formula; space group; functional; remark; formation energy per atom [eV atom⁻¹]
Au₂PdInSn₄; P2/m; DFT-r2SCAN; -; -0.17
Mn₃Co₃GaSn; P4mm; SevenNet-l3i5 (machine-learned potential); -; -0.01
ScFe₆Al₆; Immm; DFT-PBE; -; -0.40
ordered Sn₀.₅Ge₀.₅; P6₃/mmc; DFT-r2SCAN; doubtful: it includes the strain energy of another functional's geometry; 0.31